First-principles data

[ωB97M-V//r²SCAN+rVV10] clean (-111) facet of m-ZrO2, ligand transfer O* + TiF4 → O-TiF3* + F*, which hands F to a top Zr atom (originally bonded to 6 O), A = 1.33 nm² per surface cell (remark: not checked against measurements): initial-state adsorption energy E_ads (negative values indicate binding) = -3.01 eV, reaction energy relative to the separated reactants = -2.82 eV
[HISS] monoclinic hafnium dioxide (No. 14), complex formed by a Lu-for-Hf substitution and a Lu-for-Hf substitution, spin state with total moment 1 μB for defect charge +1 and 0 μB for defect charge 0 (remark: from an extrapolated curve; such values missed their lab check): E_rel (q = +1, from the q = 0 geometry) = 1.37 eV, S (q = +1, from the q = 0 geometry) = 45